Task: estimate the MACE-MPA-0 (machine-learned potential) result for ScIn2AlO6 (space group R3) (+2% uniaxial strain along [0001]).
Answer: atomic volume 11.7 Å³/atom

Task: estimate the WC result for CuMgS2 (space group C2/m, No. 12).
Answer: atomic volume 17.0 Å³/atom